Computed values

Compound; Space group; Theory; Result; experiment
hexagonal boron nitride; P-6m2; rVV10; "GH 92.97 GPa; E_Hill 227.2 GPa; energy difference ΔE with respect to the R3m phase 0.03 meV per atom; Poisson's ratio (Voigt–Reuss–Hill average) 0.222"; "BN (cubic, F-43m): shear modulus 405 GPa (polycrystal, 298 K), Poisson's ratio 0.12 (polycrystal, 298 K); BN (phase not stated): Young's modulus 82.7 GPa (ceramic, 294 K, 0 to 5% porosity)"
rhombohedral ordered Ge₀.₃Si₀.₇; R3m; Tersoff (force field); "GH 53.84 GPa; E_Hill 134.8 GPa; C11 172.6 GPa; C12 55.42 GPa; C13 44.80 GPa; C33 180.7 GPa"; -